Calculated properties

| formula | case | method | remark | result |
|---|---|---|---|---|
| bare (100)-oriented copper surface | ordered monolayer of the phosphonic acid C18H39O3P (R-PO(OH)2 → RPO3* + H2, R = octadecyl) | optB88-vdW on rev-vdW-DF2 geometries | not checked against measurements; a small difference, which magnifies errors | incremental reaction energy per added molecule (3.94 → 4.51 nm⁻², negative if exothermic) -1.4 eV; incremental reaction energy per added molecule (4.51 → 5.26 nm⁻², negative if exothermic) 1.0 eV |
| WO2Cl2(OH)2²⁻ (aq) | distorted octahedral, S = 0 | B3LYP-D4/C-PCM with no outer waters | - | bond distance d(O–H) for the H with the most positive atomic charge 0.971 Å; ZPVE 89.6 kJ/mol; tungsten coordination number (CN) 6 |